Calculated properties

Calculations on Hf3Ta2Ga4 intermetallic (space group P6_3/mcm, No. 193) with r²SCAN yield a magnetic moment of 0.00 μB/atom.
With r²SCAN+rVV10, we obtain for I2 K4 P2 Pd1 (space group Cmcm, No. 63) a magnetic moment of 0.00 μB/atom.
Calculations on K2TeCl2F4 (space group I4/mmm) with r²SCAN+rVV10 yield a magnetic moment of 0.00 μB/atom.
With r²SCAN, we obtain for Cs2OsO4 (cesium osmium oxide) (space group P6_3/mcm, No. 193) a magnetic moment of 0.00 μB/atom.
Calculations on TbBi2O4Br (space group P4/mmm) with r²SCAN+rVV10 (remark: 4f moments left out) yield a magnetic moment of 0.00 μB/atom.
Calculations on LiCr2O4 (lithium chromium oxide) (space group P4_122, No. 91) with r²SCAN+U yield a magnetic moment of 0.71 μB/atom.
Calculations on Np2Tc3Si4 (space group P21/c) with r²SCAN yield a magnetic moment of 0.77 μB/atom.
Calculations on Sr2Ir3Pt3B4 (strontium iridium platinum boride) (space group P6/mmm, No. 191) with r²SCAN yield a magnetic moment of 0.00 μB/atom.
With r²SCAN, we obtain for NaCuO (sodium copper oxide) (space group P6_3/mmc, No. 194) a magnetic moment of 0.00 μB/atom.
With r²SCAN, we obtain for SrAu3Zn2 (space group P6/mmm) a magnetic moment of 0.00 μB/atom.
Calculations on RbOCN (space group R3m) with r²SCAN yield a magnetic moment of 0.00 μB/atom.
With r²SCAN, we obtain for MnPtZn (space group P63/mmc) a magnetic moment of 0.00 μB/atom.